DFT results

At the PBE level, the (100) surface of VMoPt4 (C2/m) (16.8 Å film) shows a mean nearest-neighbour (NN) spacing of 2.707 Å, a slab thickness d between the centres of the outermost atoms of 15.18 Å and a minimum nearest-neighbour distance of 2.675 Å.
At the PBEsol level, a neutral Cs antisite on the I site in CsI (Fm-3m, No. 225) (32-atom cell, Cs-rich) shows a defect formation energy of 1.5 eV.
According to PET-OMat-S (machine-learned potential), a 2D sheet of NbSTe (R3m, No. 160) (1 layer) (remark: doubtful: it includes the strain energy of another functional's geometry) has a formation energy from the elements of -0.7 eV/atom.
In the lab, bulk MgSiO3 (enstatite, Pbca) shows a band gap of 8.8 eV (300 K, normal-incidence specular reflectance). At the PBEsol level, the (100) surface of MgSiO3 (C2/m) (15.5 Å film) shows a computed lowest direct band-gap energy E_dir of 3.292 eV.
At the PET-OMat-S (machine-learned potential) level, a neutral W antisite on the Se site (site 2 of 4) in NbW3Se8 (P-6m2, No. 187) (36-atom cell, from the pure elements) (remark: doubtful: it includes the strain energy of another functional's geometry) shows a defect formation energy of 5.2 eV.
At the PBEsol level, the (10-10) surface of ZrOs2 (P63/mmc) (9.0 Å film) shows a surface energy per unit area of 3.0 J m⁻².
According to PBE, a neutral As monovacancy in ThCr2Si2-type BaZn2As2 (25-atom cell) (remark: doubtful) has an electronic DOS in a window of about ±0.4 eV centered on the Fermi energy of 0.157 states/eV per atom.
According to r2SCAN, TiTaCN (R3m) has a unit-cell parameter a of 3.084 Å and a cell length c of 15.21 Å.